First-principles data

r2SCAN+rVV10 gives Ru(EtCp)2 adsorbed on bare Ti(0001) (coverage 0.84 × 10¹⁴ cm⁻², molecular state) (remark: partly dissociated, with a bond stretched by over 18%; may include a change of the slab's magnetic state; the slab's magnetism is unchecked; the slab's magnetism is probably much exaggerated; at best metastable, as a reacted form is lower in r2SCAN+rVV10) a work function change on adsorption of -1.10 eV and a magnitude of the adsorbate's Hirshfeld spin moment of 0.59 μB.
r2SCAN+rVV10 gives GeH4 adsorbate on the clean (111) surface of aluminum (coverage 0.91 × 10¹⁴ cm⁻², molecular state) a work function change on adsorption of -0.09 eV.
rev-vdW-DF2 predicts that Al(iPr-amd)Cl adsorbed on Al-terminated θ-CuAl2(001) (iPr-amd: N,N'-diisopropylacetamidinate) has a work function change on adsorption (one adsorbate per 1.83 nm²) of -0.12 eV and a highest harmonic wavenumber of the adsorbate of 3054 cm-1.